trigonal Cu2 N2 Ti1 (space group P-3m1, No. 164)
functional: r2SCAN meta-GGA
bulk modulus: 192 GPa

cubic Al3 Fe2 Ga1 (space group Fd-3m, No. 227)
functional: DFT (PBEsol)
volume: 13.2 Å³/atom

Nb10Si6C (space group P-31m)
functional: DFT (PBEsol)
formation energy: -0.77 eV/atom

RhCu7 (space group Fm-3m), +2% biaxial strain in the (001) plane
functional: DFT (PBEsol)
volume: 11.8 Å³/atom